First-principles data

compound  case  functional  remark  lower limit of log_10[R_uptake(W(110))/R_uptake(Si3N4)] at 550 °C  upper limit of log10 of the uptake rate on W(110) over that on Si3N4 at 550 °C
adsorbate-free W(110) against non-crystalline Si3N4 with 4.3 NH2 and 4.3 NH per square nanometre  initial uptake of MoCl5 after the inhibitor C6H6 (100 Pa; a full layer wherever it stays), precursor at 10 Pa  transition-state theory on rev-vdW-DF2//r²SCAN+rVV10 (no better than guessing on published processes)  this method missed its lab check on sticking probabilities; first steps on ideal surfaces, not a film's selectivity; one patch of a glass that a learned potential made; the limits are for a further step that takes 1 s or no time; the slab has a lower form; this approach missed its lab check on selectivity; uptake on Si3N4 may be too high; uptake on W(110) is rough  -6.8  -3.1